AgInTeSe in Cc, #9, N_{Se} defect, at the defect's most favorable μ limit | r2SCAN+rVV10 with HSE06 band edges | defect formation enthalpy with the Fermi energy at midgap 3.18 eV
ordered ZnSn₀.₅Si₀.₅As₂ in I-4, #82, Sb_{Sn} defect, at the defect's most favorable μ limit | r2SCAN with HSE06 band edges | defect formation enthalpy with the Fermi energy at midgap 0.66 eV
KCa4(BO3)3 in Ama2, F on O's site, site 4b at 0.25 0.03 0.59, in the growth that favours it most | r2SCAN with HSE06 band edges | defect formation enthalpy with the Fermi energy at midgap 0.47 eV
Ca₂BiF in P2₁/c, #14, Sn_{Bi} defect, at the defect's most favorable μ limit | r2SCAN+rVV10 with HSE06 band edges (remark: further charges may be stable) | defect formation enthalpy with the Fermi energy at midgap 0.34 eV
BiPS₄ in Ibca, #73, Sn_{Bi} defect, at (0, 0.25, 0.11), Wyckoff 8e, for the growth condition that minimizes the defect's E_f | r2SCAN+rVV10 with HSE06 band edges | defect formation enthalpy with the Fermi energy at midgap 0.58 eV
Ag₂Ta₄O₁₁ in R-3c, #167, Oᵢ defect, in equilibrium with the host's decomposition products | r2SCAN with HSE06 band edges (remark: further charges may be stable) | defect formation enthalpy with the Fermi energy at midgap 0.95 eV
Ag₂CdSiTeSe₃ in Cm, #8, Ni_{Cd} defect, at the defect's most favorable μ limit | r2SCAN+rVV10 with HSE06 band edges | defect formation enthalpy with the Fermi energy at midgap 0.71 eV
BaAu2O4 in I41/a, Au vacancy, in equilibrium with the phases into which the crystal would decompose | r2SCAN with HSE06 band edges | defect formation enthalpy with the Fermi energy at midgap 4.03 eV